compound; space group; system; method; remark; substitution energy [eV]
Pd₃Au₃Ga₂; P6̄2m, #189; point defect Li(Pd), substitution level 1/9; HSE06; -; 0.08
GeBi₄Te₇; P3̄m1, #164; point defect Y(Bi) (site 2 of 2), substitution level 1/16; rVV10; -; -2.72
SrIr2Ge2; I4/mmm; Ru substituting for Ir, 1 in 10; PET-OMAD-S (machine-learned potential); -; 0.23
BaSr3O4; Pm-3m; As substituting for O (next to 6 Sr), 1 in 16; HSE06; doubtful: it includes the strain energy of another functional's geometry; 6.16
L12 TaIr₃; -; point defect In(Ir), substitution level 1/24; SevenNet-0 (machine-learned potential); -; 1.55
ε-indium monoselenide; P6̄m2, #187; point defect Ir(In) (site 2 of 2), substitution level 1/16; r2SCAN; doubtful: it includes the strain energy of another functional's geometry; 2.91
Hg₄SSe₂Te; Pmm2, #25; point defect As(Se), substitution level 1/8; HSE06; doubtful: it includes the strain energy of another functional's geometry; 1.46
Hf₃Te₂; I4/mmm, #139; point defect Pb(Hf) (13-fold site), substitution level 1/15; PET-OMat-S (machine-learned potential); doubtful: it includes the strain energy of another functional's geometry; 1.68
BaRhAl6; P4/mmm; Tl substituting for Al (next to 5 Al), 1 in 24; r²SCAN+SOC; -; -0.01
La₃Y₂Se₆; C2/m, #12; point defect S(Se) (next to 3 Y), substitution level 1/18; rVV10; doubtful: it relaxed to a cell whose proportions differ from the given one's by over 8%; -0.57
Mg₃HgS₄; P4̄3m, #215; point defect Na(Mg), substitution level 1/12; PBEsol; -; 2.57
2H-tantalum diselenide; -; point defect Sn(Ta), substitution level 1/8; HSE06+D3(BJ); doubtful: it includes the strain energy of another functional's geometry; 3.40
NbSe2; P63/mmc; S substituting for Se (site 2 of 2), 1 in 32; LDA; doubtful: it includes the strain energy of another functional's geometry; -0.74
chalcopyrite silver indium sulfide; I4̄2d, #122; point defect Cd(Ag), substitution level 1/8; PBEsol; -; -0.11
La4Ag3Zn; P4/mmm; In substituting for Zn, 1 in 4; mBEEF; doubtful: it includes the strain energy of another functional's geometry; -0.51
orthorhombic perovskite lanthanum vanadite; -; point defect Br(O) (5-fold site), substitution level 1/24; vdW-DF-cx; "not the ground state; doubtful: it includes the strain energy of another functional's geometry"; 6.28
Sr₂AgGeSi₂; Fmmm, #69; point defect Ga(Si), substitution level 1/8; r2SCAN; -; 0.07
SiGe; R3, #146; point defect As(Ge) (next to 2 Ge and 2 Si), substitution level 1/16; PBEsol; -; 0.15
KSn2I5; Fmmm; In substituting for Sn, 1 in 8; PBEsol; -; 0.61
Ca₆SnO₈; Fm3̄m, #225; point defect Bi(Sn), substitution level 1/4; PBEsol; -; 2.70
Cu3Au-type PtCu₃; -; point defect Ca(Pt), substitution level 1/8; PBEsol; -; 1.24
K2BaSnI6; R3; Cs substituting for K (site 1 of 2), 1 in 6; HSE06; doubtful: it includes the strain energy of another functional's geometry; -0.15
Ti₂TaNbC₄; I4/mmm, #139; point defect Si(C) (next to 2 Nb, 2 Ta and 2 Ti), substitution level 1/16; PBEsol; -; 3.74
tantalum arsenide (TaAs); I4₁md, #109; point defect Sb(Ta), substitution level 1/18; PET-OMat-S (machine-learned potential); -; 3.60